{"formula": "LiIO4", "sg": "P2/c", "xc": "r2SCAN", "magnetic moment [Bohr magnetons per atom]": 0.00}